At the r²SCAN level, GaY2SbO7 (space group Imma) shows a theoretical density of 6.04 g/cm^3, an energy relative to the most stable decomposition products of 2 meV per atom and an E_coh of 5.87 eV per atom.

At the r²SCAN level, Os4Pr3Ge13 (space group Pm-3n) shows a theoretical density of 9.22 g/cm^3, an energy relative to the most stable decomposition products of 81 meV per atom and a DOS at E_F of 0.43 per eV per atom.

At the r2SCAN+rVV10 level, Be8Mg2Se7S3 (space group P-4m2) shows a theoretical density of 3.60 g/cm^3, an energy relative to the most stable decomposition products of 50 meV per atom and an E_coh of 4.23 eV per atom.

At the r²SCAN level, SrPbTi2O6 (space group Fm-3m) shows a theoretical density of 6.70 g/cm^3, an energy relative to the most stable decomposition products of 14 meV per atom and an E_coh of 6.07 eV per atom.

At the r²SCAN level, SrLu2O4 (space group Cmcm) shows a theoretical density of 8.45 g/cm^3, an energy relative to the most stable decomposition products of 33 meV per atom and an E_coh of 6.72 eV per atom.

At the r²SCAN level, Rh2Cr2AlCuS8 (space group Imm2) shows a theoretical density of 4.51 g/cm^3, an energy relative to the most stable decomposition products of 0 meV per atom and an E_coh of 4.38 eV per atom.

At the r²SCAN level, NiKF5 (space group Pna2_1) shows a theoretical density of 3.32 g/cm^3, an energy relative to the most stable decomposition products of 11 meV per atom and an E_coh of 3.57 eV per atom.

At the r²SCAN level, GaPb2SbO6 (space group R3) shows a theoretical density of 6.92 g/cm^3, an energy relative to the most stable decomposition products of 2 meV per atom and an E_coh of 4.39 eV per atom.

According to r²SCAN, Nb3CuO8 (space group P2_1/c) has a theoretical density of 5.63 g/cm^3, an energy relative to the most stable decomposition products of 18 meV per atom and an E_coh of 6.40 eV per atom.

According to r²SCAN, LiCd2 (space group P6222) has a theoretical density of 6.53 g/cm^3, an energy relative to the most stable decomposition products of 60 meV per atom, an E_coh of 1.40 eV per atom and a DOS at E_F of 0.28 per eV per atom.

At the r²SCAN level, GaNiHf (space group P-62m) shows a theoretical density of 11.20 g/cm^3, an energy relative to the most stable decomposition products of -64 meV per atom, an E_coh of 5.29 eV per atom and a DOS at E_F of 0.25 per eV per atom.

According to r²SCAN, Ce2GeN4 (space group Fd-3m) has a theoretical density of 6.53 g/cm^3, an energy relative to the most stable decomposition products of 438 meV per atom, an E_coh of 5.10 eV per atom and a DOS at E_F of 0.26 per eV per atom.

According to r2SCAN+U, CrPdF6 (space group P-1) has a theoretical density of 4.72 g/cm^3 and an energy relative to the most stable decomposition products of 42 meV per atom.

At the r²SCAN level, Li3SrC16BO3 (space group P-6m2) shows a theoretical density of 2.72 g/cm^3, an E_coh of 6.68 eV per atom and a DOS at E_F of 0.12 per eV per atom.

According to r²SCAN, AlGaMgSiN4 (space group I-4) has a theoretical density of 3.97 g/cm^3, an energy relative to the most stable decomposition products of 34 meV per atom and an E_coh of 5.22 eV per atom.

According to r2SCAN+rVV10, KSbSeS (space group Cc) has a theoretical density of 3.62 g/cm^3, an energy relative to the most stable decomposition products of 17 meV per atom and an E_coh of 3.20 eV per atom.

According to r²SCAN, CuNa5Sb2 (space group R-3m) has a theoretical density of 3.31 g/cm^3, an energy relative to the most stable decomposition products of 38 meV per atom and an E_coh of 2.25 eV per atom.

According to r2SCAN+U, Cu2La2O5 (space group Pnma) has a theoretical density of 6.95 g/cm^3 and an energy relative to the most stable decomposition products of 23 meV per atom.

According to r2SCAN+rVV10, CsRbCdSiSe4 (space group I222) has a theoretical density of 4.66 g/cm^3, an energy relative to the most stable decomposition products of 21 meV per atom and an E_coh of 3.36 eV per atom.

According to r²SCAN, GaSe2 (space group I4_1) has a theoretical density of 4.59 g/cm^3, an energy relative to the most stable decomposition products of 86 meV per atom and an E_coh of 3.13 eV per atom.

According to r²SCAN, Fe3Ta2HfSb3 (space group Imm2) has a theoretical density of 11.13 g/cm^3, an energy relative to the most stable decomposition products of 46 meV per atom, an E_coh of 5.10 eV per atom and a DOS at E_F of 0.47 per eV per atom.

According to GGA-PBEsol, Fr2GeO3 (space group Cmce) has a theoretical density of 6.88 g/cm^3 and an energy relative to the most stable decomposition products of 16 meV per atom.

According to r2SCAN+U, VO(SO4) (space group C2) has a theoretical density of 3.43 g/cm^3 and an energy relative to the most stable decomposition products of 20 meV per atom. As measured, VO(SO4) (α, P4/n) has a density of 3.36 g/cm³ (powder, X-ray density).

According to r²SCAN, BeB2O4 (space group P2_1/m) has a theoretical density of 3.15 g/cm^3 and an E_coh of 6.61 eV per atom.

At the r²SCAN level, Be2NbC2 (space group P6_3/mmc) shows a theoretical density of 5.22 g/cm^3, an energy relative to the most stable decomposition products of 69 meV per atom, an E_coh of 6.21 eV per atom and a DOS at E_F of 0.41 per eV per atom.

According to r²SCAN, GaLiN (space group P-3m1) has a theoretical density of 4.73 g/cm^3, an energy relative to the most stable decomposition products of 65 meV per atom and an E_coh of 3.62 eV per atom.

According to r2SCAN+rVV10, Al4AgK3O8 (space group P2_12_12_1) has a theoretical density of 3.52 g/cm^3, an energy relative to the most stable decomposition products of 36 meV per atom and an E_coh of 5.39 eV per atom.

According to r²SCAN, HfCu3 (space group Fm-3m) has a theoretical density of 11.03 g/cm^3, an energy relative to the most stable decomposition products of 86 meV per atom, an E_coh of 4.60 eV per atom and a DOS at E_F of 0.58 per eV per atom.

According to r²SCAN, InN (indium nitride) (space group Pbca) has a theoretical density of 6.55 g/cm^3, an energy relative to the most stable decomposition products of 54 meV per atom and an E_coh of 3.63 eV per atom. Measurements on InN (P63mc) find a density of 6.81 g/cm³ (298 K) and a cohesive energy of 3.86 eV per atom (heats of formation).

At the r2SCAN+U level, V3AlO6F2 (space group Pmmn) shows a theoretical density of 4.33 g/cm^3 and an energy relative to the most stable decomposition products of 25 meV per atom.

According to r2SCAN+rVV10, rock-salt cadmium telluride has a theoretical density of 7.20 g/cm^3, an energy relative to the most stable decomposition products of 125 meV per atom, an E_coh of 2.29 eV per atom and a DOS at E_F of 0.43 per eV per atom. In the lab, CdTe (F-43m) shows a density of 5.85 g/cm³ (300 K) and a cohesive energy of 2.2 eV per atom.

At the r²SCAN level, SnLaPb2TlSe4S (space group R3m) shows a theoretical density of 6.78 g/cm^3, an energy relative to the most stable decomposition products of 25 meV per atom and an E_coh of 3.82 eV per atom.